According to LC-ωPBE-D3(BJ)/SMD//B3LYP-D4, Sc–O bond cleavage by HCl in the scandium silicate cluster model Sc(OH)₂(H₂O)-OSi(OH)₃ in aqueous solution (with 3 extra waters treated explicitly, 1 mol L⁻¹ preassembled etchant, metal first coordinates the incoming group) (remark: this method missed its lab check; the metal has fewer neighbors than in many solids, so may react far more easily than its film; the metal may hold too few waters; ωB97M-V's barriers on metals are below measured ones; forms with a further bridge, which can be much lower, were left out) has a Gibbs free energy barrier at 25 °C (largest rise from the reactants or any preceding minimum) of 53.5 kJ/mol and a log10 k (Eyring, per bond, k in s⁻¹, 25 °C, 1 M preassociated etchant) of 3.4.